Simulation summary

Q: What does r2SCAN meta-GGA give for the (010) surface plane of monoclinic In5NP2As2 (Cm) (4.1 Å thin film)?
A: The E_vac − E_CBM is 3.61 eV.

Q: What does vdW-DF3-opt2 give for the (100) surface plane of tetragonal Ge3Si2C (I-4m2) (H-capped slab of thickness 7.4 Å)?
A: The E_vac − E_CBM is 3.86 eV.

Task: estimate the BEEF-vdW result for the (100) surface plane of orthorhombic ordered In0.6Ga0.4As0.2Sb0.8 (Imm2) (4.4 Å thin film).
Answer: E_vac − E_CBM 4.15 eV

Q: What does HSE06 hybrid DFT give for the (10-10) surface plane of trigonal ZrGe2O6 (P-31m) (12.7 Å thin film)?
A: The E_vac − E_CBM is 3.62 eV.

Q: What does SOGGA give for the (11-20) surface plane of trigonal Ga4NP2Sb (P3m1) (9.5 Å thin film)?
A: The E_vac − E_CBM is 3.91 eV.

Q: What does DFT (PBEsol) give for Br substituting for At (2-fold site) in a sheet of LaAt3 (1 in 24)?
A: The E_vac − E_CBM is 3.65 eV.

Task: estimate the HISS result for the (10-11) surface plane of trigonal PdTl2F6 (P-3m1) (10.4 Å thin film).
Answer: E_vac − E_CBM 4.81 eV

Q: What does HSEsol give for the (101) surface of Au2ZnAt4 (I-42m) (17.1 Å film)?
A: The E_vac − E_CBM is 4.13 eV.

Task: estimate the SOGGA result for the (110) surface plane of monoclinic Cu2HfS3 (C2/m) (7.2 Å thin film).
Answer: E_vac − E_CBM 4.19 eV

Task: estimate the DFT (PBEsol) result for the (001) surface plane of tetragonal K5AuI4 (I4/mmm) (17.3 Å thin film).
Answer: E_vac − E_CBM 2.31 eV

Q: What does r2SCAN meta-GGA give for the (11-20) surface plane of hexagonal YTlSSe (P63mc) (10.1 Å thin film)?
A: The E_vac − E_CBM is 2.45 eV.

Task: estimate the HSE06 hybrid DFT result for the (010) surface plane of monoclinic Sc6Te2Se (C2/m) (3.8 Å thin film) (remark: doubtful).
Answer: E_vac − E_CBM 2.85 eV

Q: What does HSE06 hybrid DFT give for the (110) surface plane of orthorhombic GaVO4 (Cmcm) (9.2 Å thin film)?
A: The E_vac − E_CBM is 3.22 eV.

Task: estimate the DFT (PBEsol) result for the (100) surface plane of orthorhombic CsCuS (Cmcm) (5.3 Å thin film).
Answer: E_vac − E_CBM 0.76 eV

Q: What does DFT (PBEsol) give for Mo substituting for W (6-fold site) in a sheet of WSTe (1 in 12)?
A: The E_vac − E_CBM is 3.72 eV.

Q: What does HSE06+D3 give for a 2D slab of rhombohedral Sn2PtS6 (R-3) (1-layer slab)?
A: The E_vac − E_CBM is 4.31 eV.